Computed values

[DFT-HSE06] Zr3PdCu2Al3 (space group P-62m), Zn_Cu defect, 1 out of 12: N(E) within ~0.4 eV of E_F = 0.378 states/eV per atom
[DFT-r2SCAN] Y4AsP2Se (space group P2/m), Te_Se defect, 1 out of 4: energy of substitution = 1.27 eV
[DFT-HSE06] In4AlP5 (100) (space group I-4m2), d_slab = 8.2 Å: electron affinity = 3.74 eV
[EAM (force field)] ZrNiPt7 (space group Fmm2): transverse acoustic velocity v_T in polycrystalline form = 1.604 km/s, Debye temperature from elastic wave velocities = 217.6 K